{"compound": "AuGdSe3Sr", "space_group": "Cmcm, #63", "method": "r²SCAN+rVV10", "distance to the convex hull [meV/atom]": 36, "cohesive energy Ec [eV/atom]": 4.71, "crystal density [g/cc]": 7.43, "heat of formation with spin-orbit effects included [eV/atom]": -1.680}